Simulation summary

Within r2SCAN meta-GGA, LaPtSi (P$\bar{6}$m2, no. 187) is found to have a phonon-limited resistivity at 300 K along the best direction in r2SCAN of 35.82 μΩ cm, a ratio of the highest to the lowest resistivity by direction in r2SCAN of 6.49, a phonon-limited resistivity at 77 K by Ziman's formula in r2SCAN of 9.56 μΩ cm, a rise of the phonon-limited resistivity with temperature at 300 K in r2SCAN of 0.35 % per K, a Drude lifetime of the electrons at 300 K in r2SCAN of 5.0 fs and a plasma energy in r2SCAN of 4.42 eV.
Within r2SCAN meta-GGA, GaAcO3 (R-3c) is found to have a density of 9.30 g/cm³ and a cohesive energy of 5.94 eV/atom.
Within r2SCAN meta-GGA, Li$_2$BaGeO$_4$ (P6$_3$cm, no. 185) is found to have a volume of 13.4 Å³/atom.
Within r²SCAN, averaged at 300 K, hexagonal MoTe$_2$ is found to have a mean hole mass of 1.29 mₑ.
Ba2As2O7 (C2) was studied in r2SCAN meta-GGA, where its density equals 4.41 g/cm³, its energy above competing phases equals 77 meV/atom and its cohesive energy equals 4.90 eV/atom.
LiCl (P6$_3$/mmc, no. 194) was studied in time-dependent LDA, where its main peak of electron energy loss by TDDFT equals 19.9 eV.
Within r²SCAN+rVV10, ordered KI$_{1.5}$Br$_{0.5}$ (C2/m, no. 12) is found to have a density of 3.76 g/cm³ and a cohesive energy of 2.45 eV/atom.
Within r²SCAN+rVV10, from the Fermi surface, Li5Al6H2F2 (P-3m1) is found to have a mean plasma frequency of 5.97 eV.